First-principles data

Q: What does HSE06+D3 give for trigonal ZrSnSSe3 (space group P3m1, no. 156)?
A: The lowest ω_opt(Γ) (< 0 if imaginary) is 16.69 cm⁻¹.

Task: estimate the HSE12 result for cubic TiCr2 (space group Fd-3m, no. 227) (+2.25% [001]/[110] shear strain).
Answer: lowest ω_opt(Γ) (< 0 if imaginary) 246.1 cm⁻¹

Q: What does r²SCAN give for B2 RhAl (space group Pm-3m, no. 221) ([110] axis strained uniaxially by -1%)?
A: The lowest ω_opt(Γ) (< 0 if imaginary) is 283.6 cm⁻¹.

Q: What does r²SCAN give for hexagonal CaCdOSe (space group P63mc, no. 186)?
A: The lowest ω_opt(Γ) (< 0 if imaginary) is 45.06 cm⁻¹, the orientationally averaged electronic relative permittivity εr,∞ is 5.091 and the static refractive index n(0) averaged over directions is 2.256.

Task: estimate the HSE result for VRu (space group Cmmm).
Answer: lowest ω_opt(Γ) (< 0 if imaginary) -67.36 cm⁻¹

Q: What does GGA-PBEsol give for half-Heusler TiPtGe (space group F-43m) (-1.5% biaxial strain in the (110) plane)?
A: The lowest ω_opt(Γ) (< 0 if imaginary) is 199.7 cm⁻¹, the orientationally averaged electronic relative permittivity εr,∞ is 19.00 and the static refractive index n(0) averaged over directions is 4.358.

Task: estimate the r²SCAN result for tetragonal MgCu2PbTe4 (space group I-42m, no. 121).
Answer: lowest ω_opt(Γ) (< 0 if imaginary) 43.82 cm⁻¹

Q: What does PET-OMAD-S (machine-learned potential) give for trigonal CaScAu2Ga2 (space group P-3m1, no. 164) (under an applied pressure of 4 GPa)?
A: The lowest ω_opt(Γ) (< 0 if imaginary) is 69.93 cm⁻¹.